{"formula": "orthorhombic CsNO₃", "sg": "#59", "lab value": "CsNO3 (hexagonal, P31): refractive index 1.55", "xc": "DFT (LDA)", "mean electronic relative permittivity": 2.523, "long-wavelength refractive index (mean over directions)": 1.588}
{"formula": "GdCuOSe", "sg": "P4/nmm", "xc": "DFT-HSE06", "net moment [μB/atom]": 1.75}
{"formula": "MgZnSi2O6", "sg": "I222", "xc": "DFT-r2SCAN", "energy of formation [eV/atom]": -2.73}
{"formula": "rhombohedral TaNbCuAl₃", "sg": "#160", "xc": "DFT-PBEsol", "volume [Å³/atom]": 14.8}
{"formula": "CsCdP", "sg": "P-6m2", "xc": "DFT-r2SCAN", "lowest optical phonon at the zone centre (negative if imaginary) [cm⁻¹]": 60.49, "mean lattice thermal conductivity at 300 K [W/(m K)]": 2.144, "lattice thermal conductivity across the c axis at 300 K [W/(m K)]": 2.684, "lattice thermal conductivity along the c axis at 300 K [W/(m K)]": 1.065, "mean lattice thermal conductivity at 300 K with a single isotope of each element [W/(m K)]": 2.165}
{"formula": "K4GaBr5", "sg": "I4", "xc": "DFT-HSE06", "lattice constant a [Å]": 10.45, "lattice constant c [Å]": 6.640, "density [g/cm³]": 2.868, "mean distance to the nearest neighbour [Å]": 3.192}
{"formula": "rhombohedral Ga₄B₃P₇", "sg": "#160", "xc": "PET-OMAD-S (machine-learned potential)", "remark": "without LO-TO splitting", "top optical phonon [cm-1]": 712}
{"formula": "BaSr3Li3AgAs4", "sg": "Cm", "xc": "DFT-PBEsol", "longitudinal speed of sound in a polycrystal [km/s]": 4.343, "transverse speed of sound in a polycrystal [km/s]": 2.662, "elastic Debye temperature [K]": 303.1}
{"formula": "trigonal InAlP₂", "sg": "#156", "case": "(0001)-plane biaxial strain: -1.5%", "xc": "DFT-r2SCAN", "remark": "without LO-TO splitting", "top optical phonon [cm-1]": 423}
{"formula": "cubic MgZnK₂F₆", "sg": "#225", "xc": "DFT-HSE06", "lowest optical phonon at the zone centre (negative if imaginary) [cm⁻¹]": 79.08}
{"formula": "cubic SrMgTi₂O₆", "sg": "#225", "xc": "r²SCAN+D3(BJ)", "remark": "doubtful: the cell and its end members may not have kept one structure", "energy of mixing from SrTiO3 and MgTiO3 in the Pm-3m structure [meV/atom]": 8.237}
{"formula": "tetragonal La₂ScInN₄", "sg": "#123", "xc": "PET-MAD-S 1.6 (machine-learned potential)", "lowest optical phonon at the zone centre (negative if imaginary) [cm⁻¹]": -310.3}
{"formula": "Ti4ZnInO2", "sg": "P-6m2", "case": "+2.4% biaxial strain in the (10-10) plane", "xc": "DFT-HSE06", "density of states within about 0.2 eV of the Fermi level [states/eV per atom]": 0.474, "energy relative to the unstrained cell [meV/atom]": 13.89, "mean in-plane stress, positive in tension [GPa]": 6.555}
{"formula": "TaMoIr10", "sg": "C2/m", "xc": "r²SCAN+rVV10", "density of states within about 0.4 eV of the Fermi level [states/eV per atom]": 0.621}
{"formula": "orthorhombic H₅NBr₂", "sg": "#44", "xc": "PET-MAD-S 1.6+D3(BJ) (machine-learned potential)", "lowest optical phonon at the zone centre (negative if imaginary) [cm⁻¹]": 53.55}
{"formula": "cubic Ni₄Mg₃In₅", "sg": "#215", "case": "lattice fixed to that of Pt₄Mg₃In₅", "xc": "PBEsol+DMFT", "largest lasting moment of a d shell in the paramagnet [μB]": 0.061, "largest instantaneous moment of a d shell [μB]": 0.937, "mass enhancement of the quasiparticles": 1.198}
{"formula": "cubic AuMgBi", "sg": "#216", "case": "at 3 gigapascals", "xc": "HSE03", "density of states within about 0.2 eV of the Fermi level [states/eV per atom]": 0.205, "mean Fermi velocity [10⁵ m/s]": 9.016}
{"formula": "hexagonal ZrMgSi", "sg": "#187", "xc": "DFT-r2SCAN", "resistivity times mean free path, ρλ (in the basal plane) [10⁻¹⁶ Ω m²]": 39.10, "resistivity times mean free path, ρλ (along c) [10⁻¹⁶ Ω m²]": 21.24}
{"formula": "rhombohedral Cd₃Zn₄S₆Se", "sg": "#160", "xc": "DFT-r2SCAN", "lowest optical phonon at the zone centre (negative if imaginary) [cm⁻¹]": 26.44, "mean electronic relative permittivity": 5.641, "long-wavelength refractive index (mean over directions)": 2.375}
{"formula": "AgNi2VS4", "sg": "P-42m", "case": "+2.4% uniaxial strain along [110], other dimensions held", "xc": "DFT-r2SCAN", "net moment [μB/atom]": 0.25}
{"formula": "orthorhombic Mg₃Hf₂ZrIr₃Al₃", "sg": "#44", "xc": "PET-OMAD-S (machine-learned potential)", "bulk modulus [GPa]": 143}
{"formula": "rhombohedral MgHg₄S₄Se", "sg": "#160", "case": "(0001)-plane biaxial strain: -0.8%", "xc": "HISS", "calculated band gap [eV]": 1.21}
{"formula": "monoclinic Al₂S₂IBr", "sg": "#8", "xc": "rev-vdW-DF2", "lowest optical phonon at the zone centre (negative if imaginary) [cm⁻¹]": 37.18}
{"formula": "trigonal HgZn₃S₃Se", "sg": "#156", "xc": "optB88-vdW+U", "hole mass (harmonic mean over directions) [m_e]": 0.416}
{"formula": "Rb4AuCl3", "sg": "Cmmm", "case": "on the lattice of Rb4AuBr3", "xc": "DFT-r2SCAN", "calculated band gap [eV]": 3.70}
{"formula": "rhombohedral CuAuSn", "sg": "#166", "xc": "DFT-HSE06", "density of states within about 0.2 eV of the Fermi level [states/eV per atom]": 0.280}
{"formula": "cubic La₇In", "sg": "#225", "case": "under uniaxial strain of +3% in the [110] direction", "xc": "PET-MAD-S 1.6 (machine-learned potential)", "remark": "doubtful: this method may have relaxed the cell to another structure than the given one", "volume [Å³/atom]": 33.9}
{"formula": "LuNi4Al", "sg": "F-43m", "xc": "optB88-vdW", "density of states within about 0.2 eV of the Fermi level [states/eV per atom]": 0.759}
{"formula": "tetragonal CaSn₂S₃", "sg": "#139", "case": "under uniaxial strain of +0.5% in the [100] direction", "xc": "PET-OMAD-S (machine-learned potential)", "energy relative to the unstrained cell [meV/atom]": 0.112, "uniaxial stress, positive in tension [GPa]": 0.296}
{"formula": "rhombohedral Ga₇N₂P₄As", "sg": "#160", "xc": "DFT-PBEsol", "volume [Å³/atom]": 17.9}
{"formula": "KLi2VO4", "sg": "I-42m", "xc": "DFT-HSE06", "calculated smallest direct gap [eV]": 5.506}
{"formula": "tetragonal GaBN₂", "sg": "#115", "xc": "PET-OMAD-S (machine-learned potential)", "bulk modulus [GPa]": 257}